Computed values

Formula, Case, Functional, Remark, "Energy of adsorption, negative when adsorption is favorable [eV]"
Mo(NMe2)4 adsorbed on bare Ru(0001), "undissociated, 0.99 molecules/nm²", r2SCAN+rVV10, this method missed its lab check, -4.40